Calculated properties

r2SCAN+D3(BJ) predicts that As substituting for S in NbMoSSe3 in P3m1 (1 in 4) has a cell parameter a of 3.369 angstrom, a cell parameter along the c axis of 12.66 angstrom, an average of the 3 shortest interatomic distances from the doping site of 2.539 angstrom and a volume change per atom of 0.799 %. DFT-PBEsol gives the point defect C_Sn in tin silicide (SnSi5) in Cm (substitution level 1/5) a cell parameter a of 6.725 angstrom, a lattice parameter b of 11.66 angstrom, a cell parameter along the c axis of 3.888 angstrom, an average of the 4 shortest interatomic distances from the doping site of 1.996 angstrom and a volume change per atom of -6.113 %. PBE+D3(BJ) gives ordered In0.5Ga0.5Se in P63mc a cell parameter a of 3.893 angstrom and a cell parameter along the c axis of 16.41 angstrom. DFT-PBEsol predicts that the Cs-Bi compound CsBi2 in Fd-3m has a cell parameter a of 9.618 angstrom. When it is measured, a = 9.76 Å (C15 Cu2Mg type). PBE+D3(BJ) predicts that Ge substituting for In (next to 1 Ga and 3 S) in In3GaSe2S2 in P3m1 (16.7% Ge) has a cell parameter a of 3.896 angstrom, a cell parameter along the c axis of 15.99 angstrom, an average of the 4 shortest interatomic distances from the doping site of 2.429 angstrom and a volume change per atom of -0.810 %. DFT-PBEsol predicts that Sn2SeTe in C2/m has a cell parameter a of 7.505 angstrom, a lattice parameter b of 4.329 angstrom, a cell parameter along the c axis of 7.469 angstrom, a density of 6.450 g/cm^3, a nearest-neighbor distance averaged over all atoms of 3.023 angstrom and an average distance d_avg from Te to the 6 nearest atoms of 3.129 angstrom. DFT-PBE gives the point defect Cu_Ni in LuNi2B2C (lutetium nickel borocarbide) in I4/mmm (Cu doping level: 10%) a cell parameter a of 3.472 angstrom, a cell parameter along the c axis of 10.62 angstrom, an average of the 4 shortest interatomic distances from the doping site of 2.160 angstrom and a volume change per atom of 0.678 %. DFT-PBEsol predicts that PbSb2O6 (lead metaantimonate) in P-31m has a cell parameter a of 5.316 angstrom, a cell parameter along the c axis of 5.364 angstrom, a density of 6.916 g/cm^3, a nearest-neighbor distance averaged over all atoms of 2.063 angstrom and an average distance d_avg from Sb to the 6 nearest atoms of 2.001 angstrom. In the lab, PbSb2O6 (P-31m) shows a = 5.3, c = 5.37 Å (PbSb2O6 type). DFT-PBEsol predicts that the Ru-Co-Al compound RuCoAl2 in P4/mmm has a cell parameter a of 2.911 angstrom and a cell parameter along the c axis of 5.802 angstrom. DFT-PBEsol gives BaTiO3 in Pm a cell parameter a of 3.968 angstrom, a lattice parameter b of 3.968 angstrom and a cell parameter along the c axis of 4.069 angstrom. DFT-PBE predicts that the point defect Al_Sn in a sheet of tin magnesium titanium telluride (SnMgTiTe4) (substitution level 1/4) has a cell parameter a of 4.084 angstrom, a thickness t measured between outermost atomic centres of 11.11 angstrom, an average of the 3 shortest interatomic distances from the doping site of 2.816 angstrom and a relative variation of the area per atom of -1.228 %. DFT-PBEsol predicts that a (010) film of ordered NbAs1.5P0.5 (film thickness ~8 Å, plane indexed on the ordered lattice) has a cell parameter a of 7.723 angstrom, a lattice parameter b of 8.691 angstrom, a nearest-neighbor distance averaged over all atoms of 2.523 angstrom and a thickness t measured between outermost atomic centres of 6.824 angstrom. DFT-r2SCAN predicts that Al substituting for Ga (site 2 of 2) in InGa2N3 in P63mc (1 in 12) has a cell parameter a of 3.297 angstrom, a cell parameter along the c axis of 16.23 angstrom, an average of the 4 shortest interatomic distances from the doping site of 1.930 angstrom and a volume change per atom of -0.464 %. DFT-PBEsol gives corundum-type indium sesquioxide a cell parameter a of 5.507 angstrom, a cell parameter along the c axis of 14.52 angstrom, a density of 7.255 g/cm^3, a nearest-neighbor distance averaged over all atoms of 2.129 angstrom and a minimum atomic pair distance r_min of 2.129 angstrom. In the lab, it shows a = 5.487, c = 14.51 Å (α, corundum) and a density of 7.3115 g/cm³ (α, corundum). DFT-PBEsol gives HgZnSSe in R3m a cell parameter a of 4.069 angstrom, a cell parameter along the c axis of 19.96 angstrom, a density of 6.560 g/cm^3, a nearest-neighbor distance averaged over all atoms of 2.404 angstrom and a minimum atomic pair distance r_min of 2.305 angstrom. DFT-PBE gives rock-salt scandium monoantimonide a cell parameter a of 5.890 angstrom, a density of 5.418 g/cm^3, a nearest-neighbor distance averaged over all atoms of 2.945 angstrom and a minimum atomic pair distance r_min of 2.945 angstrom. Experimentally, ScSb (Fm-3m) has a = 5.86 Å (rock-salt).